[r2SCAN+rVV10] amorphous SiO2 with 4.1 OH per nm², etch step (*O)2SiF2 + CHF3(g) → (*O)SiF3 + *OCHF2 (CHF3 breaking the Si-O back bond; once the site has reacted with 1 HF), at the Si that starts bonded to F at 1.57, F at 1.58, O at 1.60 and O at 1.61 Å, whose 1.61 Å bond breaks, 1.45 nm² cell (remark: one patch of a glass that a learned potential made; one site of one small amorphous model; the surface is metastable, as it has a lower form): zero-point correction to the adsorption energy before reaction = 0.02 eV, zero-point correction to the reaction energy (from the separated reactants to the product) = 0.03 eV
[r2SCAN+rVV10] B3-type AlN with Sc at 16.7% cation-site occupancy, stress-free, one quasi-random Al40Sc8N48 cell: volume per cation site = 22.00 Å³
[DFT (r2SCAN)] amorphous InGaZnO4, In atom (neighbours O at 2.07, 2.08, 2.10, 2.14 and 2.26 Å; nearest metal Zn at 2.96 Å; 5.43 Å from the defect) at an O vacancy holding one H (charge 0; as H on metal; the missing O was bonded to 1 In and 3 Zn; nearest metals Zn at 1.7 Å, Zn at 1.9 Å, Zn at 2.6 Å, In at 2.7 Å and Ga at 3.2 Å) (remark: a learned potential made the glass; this form is never the stable one in HSE06): net s spin on the atom (in its PAW sphere) = 0.004 electrons, net p spin on the atom (in its PAW sphere) = 0.001 electrons, net d spin on the atom (in its PAW sphere) = 0.001 electrons
[transition-state theory on rev-vdW-DF2//r2SCAN+rVV10] a-Al2O3 (7.2 OH/nm²), reaction Mo(MeCp)(CO)2(NO) → Mo(MeCp)(CO)(NO)* + CO (Mo(MeCp)(CO)2(NO) = dicarbonyl(methylcyclopentadienyl)(nitrosyl)molybdenum) at a full inhibitor layer of aniline (bound by aniline + OH* → C6H6N* + H2O; 4.5 per nm²), less one molecule per cell,, 1.11 nm² cell, gas at 10 Pa (remark: not checked against measurements; a higher saddle may lie on the way; from a constrained structure, not a true saddle; one patch of a glass that a learned potential made; the constraint may raise the top; the slab has a lower form; the true top may be higher; with estimated vibrations): log10 of the rate constant of the reaction from the adsorbed state in s⁻¹ (250 °C) = -26.2
[transition-state theory on ωB97M-V//r2SCAN+rVV10] amorphous HfO2 with 6.7 OH per nm², tetrakis(dimethylamido)hafnium adsorbed on a full inhibitor layer of bis(dimethylamino)dimethylsilane (bound by SiMe2(NMe2)2 + H* → SiC4H12N* + C2H7N; 1.7 per nm²), less one molecule per cell,, 1.19 nm² cell, gas at 10 Pa (remark: not checked against measurements; one patch of a glass that a learned potential made; with estimated vibrations): log10 of the equilibrium fractional coverage by the intact molecule, ignoring reactions (250 °C) = -1.7
[LAK on r2SCAN geometries] amorphous 2:2:1 indium-gallium-zinc oxide, Ga atom (bonded to 4 O; 2.87 Å from the defect) at interstitial H (charge +1; as a hydroxyl; nearest metals Ga at 2.4 Å, Zn at 2.5 Å, Ga at 2.5 Å, Ga at 2.8 Å and In at 2.9 Å) (remark: such values missed their lab check; a learned potential made the glass; includes a lasting rearrangement of the glass): quadrupole coupling C_Q of ⁷¹Ga = 11.0 MHz
[rev-vdW-DF2] an adlayer of CH3O on Ni(111), 0.85 nm² cell: work function (1.2 per nm²) = 4.66 eV, mean Bader charge per adsorbate (1.2 per nm²) = -0.49 e, work function (2.4 per nm²) = 4.12 eV, mean Bader charge per adsorbate (2.4 per nm²) = -0.51 e, work function (4.7 per nm²) = 3.36 eV, mean Bader charge per adsorbate (4.7 per nm²) = -0.54 e
[ωB97M-V//ωB97X-D3(BJ)] the gas-phase ion-pair formation e⁻ + RuH → Ru⁺ + H⁻ + e⁻ (remark: not checked against measurements; includes a large, rough spin-orbit shift; an atom's spin-orbit lowering may be too small): thermochemical threshold energy at 0 K = 8.86 eV
[r2SCAN-D4//ωB97X-D3(BJ)] reaction MoSF2(g) + e⁻ → MoSF(g) + F⁻(g) (remark: not checked against measurements): thermochemical threshold energy at 0 K = 2.13 eV
[r2SCAN+rVV10] pseudomorphic Os/V(100), 3 monolayers (remark: the slab's magnetism may be an artefact): work function = 5.10 eV, shortest distance from the first layer to substrate V = 2.52 Å, Bader charge per atom of the first layer = -0.87 e, magnitude of the top layer's Hirshfeld spin moment per atom = 0.78 μB, top layer's d-band centre relative to the Fermi level = -1.53 eV
[DFT (r2SCAN)] Mo (space group Im-3m), under a constant hydrostatic tension of 2 GPa, in tension along [100], other stresses relaxed, stress and strain counted from the hydrostatic state: volume change (at 15% tensile strain) = 5.7 %
[CCSD(T)//PBE0-D3(BJ)] gas-phase reaction Zr(NHEt)(NMe2)3 → Zr(NH2)(NMe2)3 + C2H4 (remark: not checked against measurements): activation enthalpy at 298 K (one step) = 269.7 kJ/mol
[transition-state theory on r2SCAN+rVV10] a-Si3N4 slab terminated by NH2 (4.3 nm⁻²) and NH (4.3 nm⁻²), reaction Hhfac → C5HO2F6* + H* (Hhfac = hexafluoroacetylacetone (enol)), 1.16 nm² cell, gas at 10 Pa (remark: this method missed its lab check on sticking probabilities; its edge-sharing tetrahedra may be unusually reactive; no saddle was found; one patch of a glass that a learned potential made; the product can fall back, so it assumes a further step that takes 1 s; the slab has a lower form): log10 of the net rate per site in s⁻¹, ignoring competing reactions (150 °C) = 2.1, log10 of the net rate per site in s⁻¹, ignoring competing reactions (250 °C) = -1.0, log10 of the net rate per site in s⁻¹, ignoring competing reactions (350 °C) = -3.0, log10 of the net rate per site in s⁻¹, ignoring competing reactions (450 °C) = -4.5
[ωB97M-V//ωB97X-D3(BJ)] process NbFCl2(g) + e⁻ → NbFCl(g) + Cl⁺(g) + 2e⁻ (remark: not checked against measurements): thermochemical threshold energy at 0 K = 17.42 eV
[DD-PBE0 on HSE06 geometries] zinc-blende Si0.5Ge0.5, Ge_{i}, an ordered alloy, charge +1, spin 1/2, about Cs symmetry, nucleus: Si with 4 Ge at 2.40 to 2.41 Å, 4.58 Å from the atom with the most spin, mean of 2 alike (remark: this charge is never the stable one): net spin on the atom (in its Voronoi cell) = 0.026 electrons
[transition-state theory on r2SCAN+rVV10] bare Cu(111), reaction HfCl4 → HfCl3* + Cl* at a full inhibitor layer of CF3COOH (bound by CF3COOH → C2O2F3* + ½ H2; 6.1 per nm²), 1.48 nm² cell, gas at 10 Pa (remark: not checked against measurements; the inhibitors move aside, over an unknown barrier; the top may be a constrained point on the way into the layer; with estimated vibrations): log10 of the net rate per site in s⁻¹, ignoring competing reactions (150 °C) = -16.2, log10 of the net rate per site in s⁻¹, ignoring competing reactions (250 °C) = -13.1, log10 of the net rate per site in s⁻¹, ignoring competing reactions (350 °C) = -11.0
[optB88-vdW//r2SCAN+rVV10] bare Co(0001), reaction [C6H17N2Si]* + Ru(EtCp)2 → EtCp* + [C6H17N2Si]Ru(EtCp)* (Ru(EtCp)2 = bis(ethylcyclopentadienyl)ruthenium) at a full inhibitor layer of bis(dimethylamino)dimethylsilane (bound by SiMe2(NMe2)2 → SiC6H17N2* + ½ H2; 0.7 per nm²), 1.47 nm² cell (remark: not checked against measurements; from a constrained structure, not a true saddle): transition-state energy (relative to the separated reactants) = 1.21 eV, activation barrier (from the adsorbed state) = 1.91 eV
[PBEsol on rescaled r2SCAN geometries (VASP)] SiC (space group P63mc), B on Si's site at the stacking fault (4,1) on (0001), 4H polytype, Zhdanov numbers counted towards the Si face, charge -1, relative to its hexagonal site in the bulk on the polar fault's lower-energy side (remark: not checked against measurements; uncertain by about 0.005 eV from the potential step across the fault): site energy (0.3 Å from the fault's middle towards the cation face, in cubic stacking) = -0.008 eV, site energy (2.2 Å from the fault's middle towards the anion face, in cubic stacking) = 0.052 eV, site energy (2.8 Å from the fault's middle towards the cation face, in hexagonal stacking) = -0.051 eV
[rev-vdW-DF2] the reaction Ru(Me-amd)2(CO)2* + O* → Ru(Me-amd)(CO)2* + CH3NC(CH3)(O)NCH3* on Ru(10-11), Me-amd: N,N'-dimethylacetamidinate (remark: the saddle is only one stage's, and another may be higher; DFT didn't follow the whole path): Ru-N distance in the transition state (breaking bond) = 2.84 Å, C-O distance in the transition state (forming bond) = 1.46 Å, magnitude of the transition state's imaginary frequency (rigid slab) = 208 cm-1, net Bader charge on the adsorbate in the transition state = -1.72 e, zero-point correction to the forward barrier = 0.01 eV
[PBE0-D3(BJ)] gaseous Cd(OtBu)2: Cd-O distance (centre to ligand) = 1.966 Å, intrinsic atomic orbital charge on the central Cd = 1.36 e, Bader charge on the central Cd = 1.16 e
[r2SCAN+rVV10//rev-vdW-DF2] dissociation of adsorbed HCl into adsorbed Cl and H on Rh(111) with 6.0 preadsorbed I atoms per nm², 1.01 nm² cell (remark: the same calculation in rev-vdW-DF2 missed its lab check on clean surfaces' barriers; the slab's lower magnetic state isn't used; it binds differently on the clean surface; the clean surface's value is doubtful): energy of the transition state less that on the clean surface, both relative to the gas = 0.08 eV
[HSE06 on r2SCAN geometries] amorphous ternary oxide containing indium and gallium in a mole ratio of 1 to 1, In atom (bonded to 7 O; to 6 O without the defect; 3.21 Å from the defect) at interstitial H (charge +1; as a hydroxyl; nearest metals Ga at 2.4 Å, In at 2.7 Å, Ga at 3.0 Å, Ga at 3.0 Å and In at 3.1 Å) (remark: such values missed their lab check, which had only other elements; a learned potential made the glass): quadrupole coupling C_Q of ¹¹⁵In = -191 MHz
[r2SCAN + Boltzmann transport] D022 Al3Hf (space group I4/mmm), D022 structure (remark: this method missed its lab check): phonon-limited resistivity at 373 K (along a) = 12.0 μΩ cm, phonon-limited resistivity at 373 K (along c) = 13.0 μΩ cm, phonon-limited resistivity at 373 K (averaged over directions) = 12.3 μΩ cm
[DD-PBE0 on HSE06 geometries] Si, (Zn_{Si} + Fe_{i}) complex, charge 0, spin 2, about Cs symmetry, nucleus: Si with 4 Si at 2.34 to 2.41 Å and 1 Fe at 2.48 Å, 2.48 Å from the atom with the most spin, mean of 2 alike: net spin on the atom (in its Voronoi cell) = 0.057 electrons
[ωB97M-V//ωB97X-D3(BJ)] gaseous TiF3Cl, name: chlorotrifluorotitanium (remark: not checked against measurements): adiabatic ionization energy = 12.06 eV, vertical electron affinity = 1.32 eV, adiabatic electron affinity = 2.22 eV, anion vertical detachment energy = 3.02 eV
[RPBE ΔSCF on r2SCAN+rVV10 geometries] bare Ir(111), C atom (bonded to H, 2 C and Mg; one of 4 alike) of intact adsorbed MgCp2, coverage 0.98 per nm² (remark: not checked against measurements; partly dissociated, with a bond stretched by over 18%; a charge-transfer final state, so the main line may lie higher): core-level C 1s binding-energy shift (relative to C bonded to H, 2 C and Mg in gaseous MgCp2, after adding the adsorbate-free surface's work function) = -0.31 eV
[r2SCAN with a full core hole] amorphous 5:1:3 indium-gallium-zinc oxide, O atom (neighbours Zn at 1.96 Å (which has 4 O), Zn at 1.98 Å (4 O), In at 2.16 Å (5 O), In at 2.28 Å (6 O)), defect-free, quenched sample 3, 1 eV broadening, energy scale calibrated to ZnO's measured peak (remark: such values missed their lab check; a learned potential made the glass): onset of the O K-edge absorption (where the cross-section reaches 0.25 Mb) = 532.02 eV, centroid of the O K-edge absorption (over 528 to 548 eV) = 538.29 eV, peak energy of the O K-edge absorption (1st of 2 peaks) = 533.9 eV, peak energy of the O K-edge absorption (2nd of 2 peaks) = 537.4 eV
[CCSD(T)//ωB97X-D3(BJ)] the gas-phase dissociation MoO2Cl(OH) → MoOCl(OH) + O (remark: not checked against measurements; some of this molecule's thresholds have a large triples correction): bond dissociation energy at 0 K = 6.37 eV
[DFT (r2SCAN)] V_O filled by one H in amorphous Ga-Zn-O, Ga:Zn = 1:1, charge +1, with H bonded to Zn at 1.73 Å, Zn at 1.78 Å, Ga at 2.09 Å, and 2.53 Å from the nearest O (remark: a learned potential made the glass; this method's wavenumbers just missed their lab check): highest harmonic wavenumber of H = 1388 cm-1, Bader charge of H = -0.47 e
[rev-vdW-DF2//r2SCAN+rVV10] Cu2O(100) slab with 5.6 bridge-bonded OH per nm² (native Cu oxide model), bis(tert-butylimido)bis(dimethylamido)molybdenum adsorbed, 1.43 nm² cell (remark: not checked against measurements): molecular adsorption energy (negative if bound) = -1.03 eV
[DFT (r2SCAN)] amorphous ternary oxide containing indium and gallium in a mole ratio of 1 to 5, In atom (bonded to 6 O; 3.86 Å from the defect) at an O vacancy holding one H (charge -1; as H on metal; the missing O was bonded to 3 Ga; nearest metals Ga at 1.9 Å, Ga at 2.0 Å, Ga at 2.6 Å, Ga at 3.2 Å and Ga at 3.4 Å) (remark: such values missed their lab check, which had only other elements; a learned potential made the glass; metals trap two of the electrons, and in HSE06 such forms are almost never as stable as charge +1): quadrupole coupling C_Q of ¹¹⁵In = -194 MHz, field-gradient asymmetry η = 0.50
[r2SCAN-D4//ωB97X-D3(BJ)] formation of a rearranged TiH2⁺ ion via e⁻ + TiH3 → TiH2⁺ + H + 2e⁻ in the gas phase (remark: not checked against measurements): thermochemical threshold energy at 0 K = 9.43 eV